Computed values

formula	system	theory	remark	result
amorphous In-Ga-Zn oxide (In:Ga:Zn = 3:1:2)	O atom (bonded to 3 In and 1 Zn at 1.90 to 2.27 Å), defect-free, quenched sample 6	r²SCAN	such values missed their lab check; a learned potential made the glass; the sign means little, as η is near 1	oxygen-17 quadrupolar coupling C_Q -1.52 MHz; quadrupole asymmetry parameter η 0.94
amorphous indium gallium zinc oxide with an atomic ratio of In:Ga:Zn = 2:2:1	O atom (bonded to 2 In and 1 Zn; 3.65 Å from the defect) at interstitial H (charge -1; as a hydroxyl; nearest metals Zn at 2.5 Å, In at 2.7 Å, In at 2.8 Å, Ga at 2.9 Å and Zn at 2.9 Å)	LAK on r2SCAN geometries	such values missed their lab check; a learned potential made the glass; it may ionize in a larger cell; metals trap two of the electrons, and in HSE06 such forms are almost never as stable as charge +1; includes a lasting rearrangement of the glass	oxygen-17 quadrupolar coupling C_Q 4.28 MHz
amorphous indium gallium zinc oxide with an atomic ratio of In:Ga:Zn = 4:2:3	O atom (bonded to 3 Ga and 1 Zn; 3.95 Å from the defect) at interstitial H (charge +1; as a hydroxyl; nearest metals Zn at 2.5 Å, In at 2.6 Å, In at 2.9 Å, In at 3.1 Å and Ga at 3.2 Å)	HSE06 on r2SCAN geometries	such values missed their lab check; a learned potential made the glass	oxygen-17 quadrupolar coupling C_Q 2.76 MHz
amorphous In-Zn oxide (In:Zn = 1:3)	O atom (bonded to 4 Zn; 3.98 Å from the defect) at an O vacancy (charge +2; the missing O was bonded to 1 In and 4 Zn; nearest metals Zn at 2.0 Å, Zn at 2.0 Å, In at 2.3 Å, Zn at 2.8 Å and Zn at 2.9 Å)	r²SCAN	such values missed their lab check; a learned potential made the glass	oxygen-17 quadrupolar coupling C_Q -3.76 MHz; quadrupole asymmetry parameter η 0.22
amorphous indium gallium zinc oxide with an atomic ratio of In:Ga:Zn = 5:1:3	O atom (bonded to 3 In and 1 Zn; 3.13 Å from the defect) at an O vacancy holding one H (charge -1; as H on metal; the missing O was bonded to 2 In, 1 Ga and 1 Zn; nearest metals In at 1.8 Å, In at 1.9 Å, In at 2.7 Å, In at 3.3 Å and Ga at 3.6 Å)	HSE06 on r2SCAN geometries	such values missed their lab check; a learned potential made the glass; it may ionize in a larger cell; metals trap two of the electrons, and in HSE06 such forms are almost never as stable as charge +1	oxygen-17 quadrupolar coupling C_Q 2.29 MHz
amorphous indium gallium zinc oxide with an atomic ratio of In:Ga:Zn = 1:2:1	O atom (bonded to 1 Ga and 2 Zn; 2.91 Å from the defect) at interstitial H (charge +1; as a hydroxyl; nearest metals Ga at 2.5 Å, Ga at 2.5 Å, In at 2.6 Å, Ga at 2.9 Å and Ga at 3.3 Å)	HSE06 on r2SCAN geometries	such values missed their lab check; a learned potential made the glass	oxygen-17 quadrupolar coupling C_Q 5.34 MHz
amorphous InGaO_x (In/Ga = 1/1)	O atom (bonded to 3 In and 1 Ga; 2.88 Å from the defect) at an O vacancy holding one H (charge +1; as H on metal; the missing O was bonded to 3 In; nearest metals In at 2.0 Å, In at 2.1 Å, In at 2.5 Å, Ga at 3.2 Å and In at 3.5 Å)	HSE06 on r2SCAN geometries	such values missed their lab check; a learned potential made the glass	oxygen-17 quadrupolar coupling C_Q 2.28 MHz
amorphous In-Zn oxide (In:Zn = 2:1)	O atom (bonded to 3 In; 2.59 Å from the defect) at an O vacancy (charge +2; the missing O was bonded to 3 In; nearest metals In at 2.1 Å, In at 2.6 Å, In at 3.4 Å, In at 3.5 Å and In at 3.5 Å)	LAK on r2SCAN geometries	such values missed their lab check; a learned potential made the glass	oxygen-17 quadrupolar coupling C_Q 5.19 MHz
amorphous InGaZnO4 of low density (5.53 g/cm³)	O atom (of a hydroxyl; neighbours In at 2.20 Å (which has 4 O), In at 2.38 Å (6 O), In at 2.50 Å (5 O); H at 0.982 Å; 0.98 Å from the defect) at interstitial H (charge -1; as a hydroxyl; nearest metals Ga at 2.4 Å, In at 2.6 Å, In at 2.8 Å, Ga at 2.8 Å and In at 2.8 Å)	LAK on r2SCAN geometries	such values missed their lab check; a learned potential made the glass; the structure isn't a minimum in HSE06; metals trap two of the electrons, and in HSE06 such forms are almost never as stable as charge +1; includes a lasting rearrangement of the glass	oxygen-17 quadrupolar coupling C_Q -5.25 MHz; quadrupole asymmetry parameter η 0.59
amorphous indium gallium zinc oxide with an atomic ratio of In:Ga:Zn = 3:1:1	O atom (bonded to 3 In; 2.71 Å from the defect) at interstitial H (charge -1; as H on metal; nearest metals In at 1.8 Å, In at 2.2 Å, Ga at 2.6 Å, In at 2.8 Å and In at 3.4 Å)	r²SCAN	such values missed their lab check; a learned potential made the glass; usually not the lowest form at this charge; includes a lasting rearrangement of the glass	oxygen-17 quadrupolar coupling C_Q 3.61 MHz; quadrupole asymmetry parameter η 0.69
amorphous indium gallium zinc oxide with an atomic ratio of In:Ga:Zn = 1:4:1	O atom (bonded to 1 In and 2 Ga at 1.86 to 2.19 Å), no defects, quench #2	HSE06 on r2SCAN geometries	such values missed their lab check; a learned potential made the glass	oxygen-17 quadrupolar coupling C_Q 6.67 MHz
amorphous InGaO_x (In/Ga = 3/1)	O atom (neighbours Ga at 1.83 Å (which has 4 O), In at 2.09 Å (5 O), In at 2.15 Å (5 O); 3.02 Å from the defect) at an O vacancy (charge 0; the missing O was bonded to 3 In and 1 Ga; nearest metals Ga at 1.5 Å, In at 1.8 Å, In at 2.4 Å, In at 3.3 Å and Ga at 3.3 Å)	r²SCAN	such values missed their lab check; a learned potential made the glass	oxygen-17 quadrupolar coupling C_Q 4.80 MHz; quadrupole asymmetry parameter η 0.30